Computed values

LaSc2Pd in P4/mmm | r2SCAN | unscreened plasma energy of free electrons 3.51 eV | least unscreened plasma energy over polarisations 1.93 eV | lowest plasmon 11.12 eV | plasmonic quality −ε1/ε2 at 633 nm 0.29 | sunlight absorbed by an opaque piece 36 % | daylight through a 10 nm film 24 %
Cu10Te4S13 in Cm, No. 8 | r2SCAN | formation energy -0.20 eV/atom
HgNa2Rb2As2 in R-3m, No. 166 | HSE06 | computed band gap 1.23 eV
C18H14AuCl2PSe in P-1, No. 2 | r2SCAN+rVV10 | electrons per atom (filled shells, Se 4p) 4.3 | band centre from the valence band top (filled shells, Se 4p) -1.92 eV | electrons per atom (filled shells, Cl 3p) 5.5 | band centre from the valence band top (filled shells, Cl 3p) -1.38 eV
vanadium monoarsenide (VAs) in Cmcm, No. 63 | r2SCAN | log moment slope with log volume 1.44 | hydrostatic bulk modulus 101 GPa
PuTlTeO6 in C2/m, No. 12 | r2SCAN | energy above hull 70 meV/atom | cohesive energy 4.52 eV/atom | density 7.28 g/cm³ | formation energy with spin-orbit coupling -1.789 eV/atom
Co6MoTi in Pmm2, No. 25 | r2SCAN | volume 11.9 Å³/atom
PaAu2K2Te4 in C2/m, No. 12 | HSE06 | computed band gap 1.36 eV
GaRu2Ge in P4/mmm, No. 123 | r2SCAN | nearest neighbours (Ru–Ga) 2.60 Å | nearest neighbours (Ru–Ge) 2.60 Å
OsPb2NaO6 in P2_1/c, No. 14 | r2SCAN | plasma frequency 1.54 eV | rms Fermi velocity 2.06 ×10⁵ m/s | resistivity times mean free path 46.4 ×10⁻¹⁶ Ω m² | lowest plasma frequency 1.40 eV | highest plasma frequency 1.67 eV | resistivity times mean free path along best axis 39.7 ×10⁻¹⁶ Ω m²
Sb4O5F2 in P2_1/c, No. 14 | r2SCAN+rVV10 | volume 17.6 Å³/atom
RhPt3Te8 in C2/m, No. 12 | r2SCAN+rVV10 | electrons per atom (filled shells, Pt 5d) 8.8 | band centre from the Fermi level (filled shells, Pt 5d) -4.25 eV | electrons per atom (filled shells, Rh 4d) 8.3 | band centre from the Fermi level (filled shells, Rh 4d) -2.91 eV | electrons per atom (filled shells, Te 5s) 1.9 | band centre from the Fermi level (filled shells, Te 5s) -11.89 eV